Calculated properties

formula, symmetry, case, method, remark, result
AlGa2InSe6, "C2/c, No. 15", -, PBEsol, -, conduction-band effective mass 0.09 m0
TaNbSi3C5, "P3m1, No. 156", "N incorporated on the C sublattice (site 3 of 5), doped with 6.67% nitrogen", r²SCAN, -, density of electronic states g(E) within roughly 0.4 eV on either side of the Fermi level 0.239 states/eV per atom
mullite-type Fe4Bi2O9, -, "Zn incorporated on the Bi sublattice, 1 out of 4", PBEsol, "not the ground state; doubtful: the moment doesn't fit the electron count, so bands are partly filled on this k-mesh", density of electronic states g(E) within roughly 0.4 eV on either side of the Fermi level 0.623 states/eV per atom; electron spin polarization in an energy window around EF -43.40 %; net magnetic moment of the simulation cell (spin only) 22.52 μ_B; largest local spin magnetic moment μ_spin 3.327 μ_B
NiHf3Si3, "C2/m, No. 12", "Fe incorporated on the Ni sublattice, 1 out of 6", r²SCAN, -, substitution energy 1.02 eV